Computed values

Task: estimate the HSE06 hybrid DFT result for the vacancy–hydrogen complex (V<sub>O</sub>–H<sub>i</sub>) in sinoite (N<sub>2</sub>OSi<sub>2</sub>) (spin-1/2 center with charge -2 and roughly C1 symmetry).
Answer: total hydrogen spin population 0.04 electrons, total nitrogen spin population 0.25 electrons, total oxygen spin population 0.07 electrons and total silicon spin population 0.64 electrons

Task: estimate the DD-PBE0 on HSE06 geometries result for the titanium–hydrogen complex (Ti<sub>Si</sub>–H<sub>i</sub>) in beta-N<sub>4</sub>Si<sub>3</sub> (net charge -2, electron spin 1/2, roughly Cs local symmetry).
Answer: total hydrogen spin population 0.01 electrons, total nitrogen spin population 0.10 electrons, total silicon spin population 0.05 electrons and total titanium spin population 0.84 electrons